Calculated properties

Mn3Al10 (P63/mmc) | PBEsol+DMFT | largest paramagnetic-state d-shell local moment at long times: 0.984 μ_B | largest instantaneous d-electron local moment: 2.143 μ_B